Task: estimate the r2SCANh result for PbPa2O6 (P-31m).
Answer: magnetization M 0.00 μ_B/atom

Q: What does r2SCAN meta-GGA give for Pd8Ti (I4/mmm, No. 139)?
A: The magnetization M is 0.00 μ_B/atom.

Task: estimate the the study of doping limits (r2SCAN, against HSE06's band edges) result for ordered Ba0.25Sr0.75O (Pm-3m, No. 221).
Answer: n-type Fermi-level pinning position below the conduction band edge 0.04 eV, lowest Fermi level attainable by p-type doping, referenced to the VBM 0.00 eV and minimum of the electron and hole doping limits 0.00 eV

Q: What does r2SCAN+rVV10 give for the (111) surface of CsRb3Cd4Cl12 (Im-3)?
A: The E_surf is 0.42 J/m^2.

Task: estimate the DFT (PBEsol) result for BeF4Mg (Cmcm, No. 63).
Answer: volumetric mass density 2.82 g/cm3

Task: estimate the HSE06 hybrid DFT result for Ce2Ho3O16Pa3 (Im-3m, No. 229) (remark: 4f moments left out).
Answer: magnetization M 0.00 μ_B/atom

Task: estimate the r2SCAN meta-GGA result for O6ReTl2 (P42/mnm, No. 136).
Answer: ΔH_f -1.15 eV per atom

Q: What does r2SCAN+rVV10 give for As8Sn2Sr4Th3 (R-3m, No. 166)?
A: The volumetric mass density is 6.39 g/cm3, the energy above the lowest-energy combination of other phases is 1 meV per atom and the cohesive energy is 4.76 eV per atom.

Task: estimate the r2SCAN meta-GGA result for a neutral missing Sr atom in Ce2O4Sr (Pnma, No. 62).
Answer: total magnetic moment change ΔM upon vacancy formation -2 μB

Task: estimate the r2SCAN meta-GGA result for the AsB3P2 (10-11) surface (P3m1, No. 156) (remark: may be polar).
Answer: E_surf 1.87 J/m^2

Q: What does r2SCAN+rVV10 give for CdCsPSe2Th (Cmcm, No. 63)?
A: The magnetization M is 0.00 μ_B/atom.

Task: estimate the r2SCAN+U ΔSCF, scaled to measurement result for C-type lutetium oxide.
Answer: estimated energy of the first Ce³⁺ 4f–5d absorption band 2.47 eV